DFT results

Within r2SCAN+SOC, valence-band holes in Sr(ClO3)2 (Fdd2, #43) (remark: The holes are so heavy that they may hop rather than move in bands, which the calculation assumes) is found to have a thermopower at room temperature for a doping level of 1e+18 cm⁻³ of 782 μV/K, a thermopower at room temperature for a doping level of 1e+19 cm⁻³ of 584 μV/K, a thermopower at room temperature for a doping level of 1e+20 cm⁻³ of 386 μV/K and a thermopower at room temperature for a doping level of 1e+21 cm⁻³ of 194 μV/K.
Electrons in the conduction band of La3BiTe3 (R-3, #148) was studied in r2SCAN+SOC (remark: The undoped crystal's own electrons and holes change the coefficient by 10 μV/K or more up to 10¹⁹ per cm³ at 600 K and up to 10²⁰ at 900 K, and the second set's often at heavier doping and lower temperature too. Those values hang on the gap, and on giving electrons and holes the same relaxation time. r2SCAN usually makes a gap too narrow. HSE06 gives these bands a gap of 0.49 eV), where its thermopower at room temperature for a doping level of 1e+18 cm⁻³ equals -456 μV/K, its thermopower at room temperature for a doping level of 1e+19 cm⁻³ equals -264 μV/K, its thermopower at room temperature for a doping level of 1e+20 cm⁻³ equals -106 μV/K and its thermopower at room temperature for a doping level of 1e+21 cm⁻³ equals -35 μV/K.